First-principles data

Q: What does ωB97M-V//r2SCAN+rVV10 give for the reaction In(OCH3)2* + F* → In vacancy + InF(OCH3)2(g) at a top In atom (originally bonded to 3 O and 3 F) on surface-fluorinated bixbyite In2O3(111) (F coverage: 3.4 atoms/nm²) (1.78 nm² slab cell) (remark: not checked against measurements)?
A: The E_des(etch product) is 7.19 eV.